Calculated properties

compound; system; method; remark; result
β-Si3N4(0001) with surface densities of 6.0 nm⁻² for NH2 and 6.0 nm⁻² for NH; band of the symmetric N-H stretch of hydrogen-bonded NH2 bonded to Si (one mode per cell) at the reacting site after the step N-H* + Hf(MeCp)2Me(OMe) → N-Hf(MeCp)2(OMe)* + CH4, cell area 1.5 nm²; rev-vdW-DF2; "such values missed their lab check in r2SCAN+rVV10; the product may have lower forms"; harmonic wavenumber 3382 1/cm
vacancy on an O site in a stack of m-HfO2(001) with Ti3AlC(001) electrodes on both sides; in m-HfO2, 4.9 Å from the outermost atomic plane of the electrode at interface 2, coordinated by 3 Hf, 7.5×10¹³ cm⁻²; r2SCAN; "one site in one model; not checked against measurements"; "formation energy at the metal gate Fermi level, chemical potential from O2 molecules 6.77 eV; scavenging energy for moving this site's O to an interstitial site inside the electrode (negative = favourable) 2.61 eV; reaction energy for O scavenging from this site by an existing C vacancy in the electrode (negative = exothermic) 1.15 eV; segregation energy of this site's O to the nearer interface (negative = segregation favored) 1.38 eV"
low-density non-crystalline InGaZnO4 (mass density 4.75 g/cm³); "O atom (bonded to 2 In and 1 Ga; 3.26 Å from the defect) at an O vacancy holding one H (charge -1; as H on metal; the missing O was bonded to 3 In; nearest metals In at 1.6 Å, In at 1.9 Å, In at 2.1 Å, Zn at 3.0 Å and Zn at 3.3 Å)"; r2SCAN; "such values missed their lab check; a learned potential made the glass; it may ionize in a larger cell; metals trap two of the electrons, and in HSE06 such forms are almost never as stable as charge +1"; "¹⁷O NMR quadrupolar coupling parameter C_Q 2.98 MHz; η (EFG) 0.64"
amorphous SiO2 with 4.1 OH per nm²; "reaction WF6 → WF5* + F* at a full inhibitor layer of acetic acid (bound by AcOH + OH* → C2H3O2* + H2O; 3.4 per nm²), 1.45 nm² cell"; optB88-vdW//r2SCAN+rVV10; "not checked against measurements; one patch of a glass that a learned potential made; other bonds change too; the slab has a lower form"; reaction energy from the separated reactants to the adsorbed products -0.22 eV